TiCaGeO$_{5}$ (C2/c) / G0W0 with the Bethe-Salpeter equation (from r2SCAN) / calculated G0W0+BSE optical gap 4.11 eV / G0W0-BSE energy of the first direct exciton 4.16 eV / calculated E$_{b}$ of the optical-gap exciton 0.90 eV
C$_{20}$H$_{19}$O$_{4}$NS (P1) / G0W0 with the Bethe-Salpeter equation (from r2SCAN) / calculated G0W0+BSE optical gap 3.12 eV / G0W0-BSE energy of the first direct exciton 3.13 eV / calculated E$_{b}$ of the optical-gap exciton 1.92 eV / E$_{b}$ (lowest singlet exciton, G0W0 QP levels) 1.92 eV
ZnCa$_{2}$O$_{3}$ (Cmc2$_{1}$) / G0W0 with the Bethe-Salpeter equation (from r2SCAN) (remark: estimated for the indirect exciton, with the direct one at 4.37 eV) / calculated G0W0+BSE optical gap 4.23 eV
CaRbCl$_{3}$ (R$\bar{3}$c) / G0W0 with the Bethe-Salpeter equation (from r2SCAN) / calculated G0W0+BSE optical gap 7.63 eV / G0W0-BSE energy of the first direct exciton 7.64 eV / calculated E$_{b}$ of the optical-gap exciton 1.00 eV